Simulation summary

According to scalar-relativistic LDA, an isolated neutral Co–Sr atom pair (lowest state found, E(AB) − E(A) − E(B)) (remark: not checked against measurements) has an interatomic potential energy U(r) at r = 0.6 Å of 923.2 eV, an interatomic potential energy U(r) at r = 0.7 Å of 527.8 eV, an interatomic potential energy U(r) at r = 0.8 Å of 293.5 eV, an interatomic potential energy U(r) at r = 0.9 Å of 168.0 eV, an interatomic potential energy U(r) at r = 1 Å of 98.66 eV and an interatomic potential energy U(r) at r = 1.1 Å of 58.55 eV.
At the scalar-relativistic r²SCAN level, an isolated neutral Mg–Y atom pair (lowest state found, E(AB) − E(A) − E(B)) (remark: not checked against measurements) shows an interatomic potential energy U(r) at r = 1.8 Å of 6.480 eV, an interatomic potential energy U(r) at r = 2 Å of 3.457 eV, an interatomic potential energy U(r) at r = 2.2 Å of 1.719 eV, an interatomic potential energy U(r) at r = 2.4 Å of 0.684 eV, an interatomic potential energy U(r) at r = 2.6 Å of 0.116 eV and an interatomic potential energy U(r) at r = 2.8 Å of -0.146 eV.
According to scalar-relativistic ωB97M-V, an isolated neutral K–Au atom pair (lowest state found, E(AB) − E(A) − E(B)) (remark: not checked against measurements) has an interatomic potential energy U(r) at r = 0.7 Å of 678.3 eV, an interatomic potential energy U(r) at r = 0.8 Å of 403.1 eV, an interatomic potential energy U(r) at r = 0.9 Å of 246.3 eV, an interatomic potential energy U(r) at r = 1 Å of 155.3 eV, an interatomic potential energy U(r) at r = 1.1 Å of 100.2 eV and an interatomic potential energy U(r) at r = 1.2 Å of 65.51 eV.
According to scalar-relativistic ωB97M-V, an isolated pair of neutral Ar and I atoms (lowest electronic state found, relative to the separate atoms) (remark: not checked against measurements) has an interatomic potential energy U(r) at r = 1.2 Å of 87.45 eV, an interatomic potential energy U(r) at r = 1.3 Å of 60.31 eV, an interatomic potential energy U(r) at r = 1.4 Å of 41.81 eV, an interatomic potential energy U(r) at r = 1.5 Å of 29.37 eV, an interatomic potential energy U(r) at r = 1.6 Å of 20.99 eV and an interatomic potential energy U(r) at r = 1.8 Å of 10.97 eV.
At the scalar-relativistic ωB97M-V level, an isolated neutral Os–Bi atom pair (lowest state found, E(AB) − E(A) − E(B)) (remark: not checked against measurements; lacks spin-orbit coupling, which matters here) shows an interatomic potential energy U(r) at r = 1.2 Å of 157.8 eV, an interatomic potential energy U(r) at r = 1.3 Å of 103.4 eV, an interatomic potential energy U(r) at r = 1.4 Å of 67.80 eV, an interatomic potential energy U(r) at r = 1.5 Å of 43.99 eV, an interatomic potential energy U(r) at r = 1.6 Å of 28.39 eV and an interatomic potential energy U(r) at r = 1.8 Å of 9.804 eV.
According to scalar-relativistic Hartree-Fock, an isolated neutral Ca–Rb atom pair (lowest state found, E(AB) − E(A) − E(B)) (remark: not checked against measurements) has an interatomic potential energy U(r) at r = 3.25 Å of 0.891 eV, an interatomic potential energy U(r) at r = 3.5 Å of 0.524 eV and an interatomic potential energy U(r) at r = 3.75 Å of 0.282 eV.
At the scalar-relativistic ωB97M-V level, an isolated pair of neutral N and Xe atoms (lowest electronic state found, relative to the separate atoms) (remark: not checked against measurements) shows an interatomic potential energy U(r) at r = 0.5 Å of 789.4 eV, an interatomic potential energy U(r) at r = 0.6 Å of 452.6 eV, an interatomic potential energy U(r) at r = 0.7 Å of 276.2 eV, an interatomic potential energy U(r) at r = 0.8 Å of 177.2 eV, an interatomic potential energy U(r) at r = 0.9 Å of 116.3 eV and an interatomic potential energy U(r) at r = 1 Å of 74.38 eV.
At the scalar-relativistic Hartree-Fock level, an isolated pair of neutral O and I atoms (lowest electronic state found, relative to the separate atoms) (remark: not checked against measurements) shows an interatomic potential energy U(r) at r = 1.1 Å of 44.31 eV, an interatomic potential energy U(r) at r = 1.2 Å of 25.59 eV, an interatomic potential energy U(r) at r = 1.3 Å of 14.28 eV, an interatomic potential energy U(r) at r = 1.4 Å of 7.629 eV, an interatomic potential energy U(r) at r = 1.5 Å of 3.854 eV and an interatomic potential energy U(r) at r = 1.6 Å of 1.797 eV.
At the scalar-relativistic PBE0 level, an isolated neutral Ni–Pb atom pair (lowest state found, E(AB) − E(A) − E(B)) (remark: not checked against measurements; lacks spin-orbit coupling, which matters here) shows an interatomic potential energy U(r) at r = 1 Å of 192.0 eV, an interatomic potential energy U(r) at r = 1.1 Å of 121.6 eV, an interatomic potential energy U(r) at r = 1.2 Å of 76.81 eV, an interatomic potential energy U(r) at r = 1.3 Å of 48.60 eV, an interatomic potential energy U(r) at r = 1.4 Å of 30.89 eV and an interatomic potential energy U(r) at r = 1.5 Å of 19.21 eV.
At the scalar-relativistic ωB97M-V level, an isolated neutral As–Nb atom pair (lowest state found, E(AB) − E(A) − E(B)) (remark: not checked against measurements) shows an interatomic potential energy U(r) at r = 2.2 Å of -2.792 eV.
According to scalar-relativistic LDA, an isolated neutral O–Pd atom pair (lowest state found, E(AB) − E(A) − E(B)) (remark: not checked against measurements) has an interatomic potential energy U(r) at r = 1.1 Å of 21.99 eV, an interatomic potential energy U(r) at r = 1.2 Å of 10.61 eV, an interatomic potential energy U(r) at r = 1.3 Å of 3.714 eV, an interatomic potential energy U(r) at r = 1.4 Å of -0.339 eV, an interatomic potential energy U(r) at r = 1.5 Å of -2.601 eV and an interatomic potential energy U(r) at r = 1.6 Å of -3.751 eV.
At the scalar-relativistic LDA level, an isolated neutral Xe–Bi atom pair (lowest state found, E(AB) − E(A) − E(B)) (remark: not checked against measurements) shows an interatomic potential energy U(r) at r = 0.4 Å of 9410.3 eV, an interatomic potential energy U(r) at r = 0.45 Å of 6632.8 eV, an interatomic potential energy U(r) at r = 0.5 Å of 4835.7 eV, an interatomic potential energy U(r) at r = 0.6 Å of 2708.4 eV, an interatomic potential energy U(r) at r = 0.7 Å of 1585.4 eV and an interatomic potential energy U(r) at r = 0.8 Å of 978.7 eV.
According to scalar-relativistic MP2, an isolated neutral Al–Mo atom pair (lowest state found, E(AB) − E(A) − E(B)) (remark: not checked against measurements) has an interatomic potential energy U(r) at r = 0.25 Å of 6194.0 eV, an interatomic potential energy U(r) at r = 0.3 Å of 4038.0 eV, an interatomic potential energy U(r) at r = 0.35 Å of 2782.8 eV, an interatomic potential energy U(r) at r = 0.4 Å of 2003.6 eV, an interatomic potential energy U(r) at r = 0.45 Å of 1466.7 eV and an interatomic potential energy U(r) at r = 0.5 Å of 1070.9 eV.
According to scalar-relativistic r²SCAN, an isolated neutral Mn–Bi atom pair (lowest state found, E(AB) − E(A) − E(B)) (remark: not checked against measurements; lacks spin-orbit coupling, which matters here) has an interatomic potential energy U(r) at r = 1 Å of 198.9 eV, an interatomic potential energy U(r) at r = 1.1 Å of 131.6 eV, an interatomic potential energy U(r) at r = 1.2 Å of 87.02 eV, an interatomic potential energy U(r) at r = 1.3 Å of 57.60 eV, an interatomic potential energy U(r) at r = 1.4 Å of 38.13 eV and an interatomic potential energy U(r) at r = 1.5 Å of 24.87 eV.
At the scalar-relativistic r²SCAN level, an isolated pair of neutral S and Zn atoms (lowest electronic state found, relative to the separate atoms) (remark: not checked against measurements) shows an interatomic potential energy U(r) at r = 1.1 Å of 40.24 eV, an interatomic potential energy U(r) at r = 1.2 Å of 25.38 eV, an interatomic potential energy U(r) at r = 1.3 Å of 15.47 eV, an interatomic potential energy U(r) at r = 1.4 Å of 8.858 eV, an interatomic potential energy U(r) at r = 1.5 Å of 4.505 eV and an interatomic potential energy U(r) at r = 1.6 Å of 1.722 eV.
At the scalar-relativistic PBE0 level, an isolated neutral Rb–Cs atom pair (lowest state found, E(AB) − E(A) − E(B)) (remark: not checked against measurements) shows an interatomic potential energy U(r) at r = 1.4 Å of 71.06 eV, an interatomic potential energy U(r) at r = 1.5 Å of 52.39 eV, an interatomic potential energy U(r) at r = 1.6 Å of 38.32 eV, an interatomic potential energy U(r) at r = 1.8 Å of 20.72 eV, an interatomic potential energy U(r) at r = 2 Å of 11.34 eV and an interatomic potential energy U(r) at r = 2.2 Å of 6.238 eV.